| Formula | Functional | Remark | Result |
|---|---|---|---|
| amorphous SiAlOxNy (Si:Al = 95:5, O:N = 50:50) | DFT (r2SCAN) | a learned potential made the glass | total dielectric constant (electronic + ionic) 6.599 |
| amorphous Al0.79P0.21O1.71 | DFT (r2SCAN) | a learned potential made the glass | total dielectric constant (electronic + ionic) 6.702 |
| amorphous Ga0.53In0.25Al0.12Zn0.1O1.45 | DFT (r2SCAN) | a learned potential made the glass | total dielectric constant (electronic + ionic) 12.051 |
| amorphous Al63Hf25Si12 oxynitride with 40% N | DFT (r2SCAN) | a learned potential made the glass | total dielectric constant (electronic + ionic) 12.151 |
| amorphous Ge5Se35Si15Te45 | r²SCAN+rVV10 | a learned potential made the glass; the alloy has partly unmixed | static dielectric constant (electronic + ionic) 17.1 |
| amorphous Ga0.39Al0.31Zn0.3O1.35 | DFT (r2SCAN) | a learned potential made the glass | total dielectric constant (electronic + ionic) 11.150 |
| amorphous Al0.43Zr0.29Hf0.28O1.785 | DFT (r2SCAN) | a learned potential made the glass | total dielectric constant (electronic + ionic) 14.385 |
| amorphous Si0.54Al0.26K0.2O1.57 | DFT (r2SCAN) | a learned potential made the glass | total dielectric constant (electronic + ionic) 5.885 |
| amorphous ZrAlOxNy (Zr:Al = 61:39, O:N = 56:44) | DFT (r2SCAN) | a learned potential made the glass | total dielectric constant (electronic + ionic) 20.543 |
| amorphous Si0.6P0.26La0.14O2.06 | DFT (r2SCAN) | a learned potential made the glass | total dielectric constant (electronic + ionic) 5.848 |
| amorphous Ge0.63Nb0.29Ti0.08O2.145 | DFT (r2SCAN) | a learned potential made the glass | total dielectric constant (electronic + ionic) 9.521 |
| amorphous La0.68Sc0.32O1.5 | DFT (r2SCAN) | a learned potential made the glass | total dielectric constant (electronic + ionic) 24.637 |